Calculated properties

orthorhombic FrZnI₃ (010) (Cmc2₁), 14.7 Å film
functional: r²SCAN
electron affinity: 2.53 eV